First-principles data

At the HSE06 on r²SCAN geometries level, an In atom (with a share of the trapped electrons; neighbours O at 2.07, 2.07 and 2.14 Å; nearest metal In at 2.66 Å; 2.84 Å from the defect) at an O vacancy holding one H (charge -1; as H on metal; the missing O was bonded to 1 In, 1 Ga and 1 Zn; nearest metals Zn at 1.5 Å, Ga at 2.0 Å, In at 2.8 Å, In at 3.2 Å and Ga at 3.3 Å) in a-InGaZnO<sub>4</sub> cooled at a rate of 270 × 10¹² K/s (remark: such values missed their lab check, which had only other elements; a learned potential made the glass; it may ionize in a larger cell; metals trap two of the electrons, and in HSE06 such forms are almost never as stable as charge +1) shows a quadrupole coupling C_Q of ¹¹⁵In of 282 MHz and a field-gradient asymmetry η of 0.40.